* N-terminated ε-TaN(101̄1) with one Ta atom 0.9 Å below the surface replaced by Al: rev-vdW-DF2 perpendicular height of aluminum measured from the outermost atoms of the clean surface -1.00 Å, off-center displacement of Al 0.16 Å, nearest Al–N separation 1.91 Å, nearest Al–Ta separation 2.77 Å, Al Bader charge 2.14 e, max. host atom displacement 0.16 Å